How well do first-principles methods describe Li2SiF6 (P321)?

Lattice constant c. Calculations give 4.572 Å with HSE and 4.506 Å with r²SCAN. Measurements give 4.558 Å (trigonal, X-ray diffraction) and 4.56 Å (hexagonal).